Calculated properties

Au$_2$CuIn$_6$Pd$_3$ (R$\bar{3}$, rhombohedral)
functional: r2SCAN
electronic DOS in a window of about ±0.4 eV centered on the Fermi energy: 0.400 states/eV per atom
highest Gamma-point phonon wavenumber of the calculated cell: 201.9 cm-1
energy of mixing ΔE$_{mix}$ (reference states: PdAuIn$_2$ and PdCuIn$_2$, both in space group P$\bar{3}$m1): 8.253 meV per atom